Task: estimate the DD-r2SCAN result for a Si self-interstitial (Siᵢ) in α-quartz silica (total magnetic moment 0 μB for q = +2 and 1 μB for q = +1, metastable configuration at q = +2) (remark: such values missed their lab check).
Answer: structural relaxation energy of the q = +2 state from the atomic positions of the q = +1 state 2.64 eV and structural relaxation energy of the q = +1 state from the atomic positions of the q = +2 state 2.68 eV

Q: What does HSE06 give for substitutional P on the Hf site (P(Hf)) in monoclinic hafnium oxide (spin-polarized, total moment 1 μB at charge state 0 and 0 μB at charge state -1) (remark: one charge is never the lowest (negative U); such values missed their lab check)?
A: The structural relaxation energy of the q = 0 state from the atomic positions of the q = -1 state is 1.24 eV, the Huang–Rhys factor S for relaxation in charge state 0 from the geometry of charge state -1 is 26, the energy of the effective phonon mode at charge 0, 1D configuration coordinate for the 0/-1 transition is 42 meV, the structural relaxation energy of the q = -1 state from the atomic positions of the q = 0 state is 1.38 eV, the Huang–Rhys factor S for relaxation in charge state -1 from the geometry of charge state 0 is 28 and the energy of the effective phonon mode at charge -1, 1D configuration coordinate for the 0/-1 transition is 44 meV.

Task: estimate the r2SCAN result for substitutional Sb on the N site (Sb(N)) in beta-silicon nitride (N site with Si coordination number 3 and average bond distance 1.74 Å, supercell moment 0 μB for charge -2, 1 μB for charge -3) (remark: it has rearranged away from the named sites; one charge is never the lowest (negative U); such values missed their lab check).
Answer: structural relaxation energy of the q = -2 state from the atomic positions of the q = -3 state 1.06 eV, Huang–Rhys factor S for relaxation in charge state -2 from the geometry of charge state -3 37, energy of the effective phonon mode at charge -2, 1D configuration coordinate for the -2/-3 transition 24 meV, structural relaxation energy of the q = -3 state from the atomic positions of the q = -2 state 0.81 eV, Huang–Rhys factor S for relaxation in charge state -3 from the geometry of charge state -2 28 and energy of the effective phonon mode at charge -3, 1D configuration coordinate for the -2/-3 transition 23 meV

Q: What does HISS give for S on C's site in 4H-SiC in P63mc (on the hexagonal site of C, net spin 1 μB at charge +1 and 0 μB at charge 0) (remark: such values missed their lab check)?
A: The structural relaxation energy of the q = +1 state from the atomic positions of the q = 0 state is 0.68 eV, the Huang–Rhys factor S for relaxation in charge state +1 from the geometry of charge state 0 is 12, the energy of the effective phonon mode at charge +1, 1D configuration coordinate for the +1/0 transition is 54 meV, the structural relaxation energy of the q = 0 state from the atomic positions of the q = +1 state is 0.46 eV, the Huang–Rhys factor S for relaxation in charge state 0 from the geometry of charge state +1 is 7.2 and the energy of the effective phonon mode at charge 0, 1D configuration coordinate for the +1/0 transition is 57 meV.

Task: estimate the r2SCAN result for an interstitial Ir atom (Irᵢ) in diamond cubic silicon in Fd3̄m, No. 227 (spin-polarized, total moment 0 μB at charge state +1 and 1 μB at charge state 0) (remark: the spin is unsure; such values missed their lab check).
Answer: structural relaxation energy of the q = +1 state from the atomic positions of the q = 0 state 0.07 eV, Huang–Rhys factor S for relaxation in charge state +1 from the geometry of charge state 0 4.9, energy of the effective phonon mode at charge +1, 1D configuration coordinate for the +1/0 transition 13 meV, structural relaxation energy of the q = 0 state from the atomic positions of the q = +1 state 0.08 eV, Huang–Rhys factor S for relaxation in charge state 0 from the geometry of charge state +1 5.9 and energy of the effective phonon mode at charge 0, 1D configuration coordinate for the +1/0 transition 13 meV

Q: What does HISS give for a Ga-on-N antisite defect (Ga(N)) in hexagonal gallium nitride (spin-polarized, total moment 1 μB at charge state -1 and 0 μB at charge state -2) (remark: such values missed their lab check)?
A: The structural relaxation energy of the q = -1 state from the atomic positions of the q = -2 state is 0.57 eV, the Huang–Rhys factor S for relaxation in charge state -1 from the geometry of charge state -2 is 14, the energy of the effective phonon mode at charge -1, 1D configuration coordinate for the -1/-2 transition is 34 meV, the structural relaxation energy of the q = -2 state from the atomic positions of the q = -1 state is 0.57 eV, the Huang–Rhys factor S for relaxation in charge state -2 from the geometry of charge state -1 is 14 and the energy of the effective phonon mode at charge -2, 1D configuration coordinate for the -1/-2 transition is 34 meV.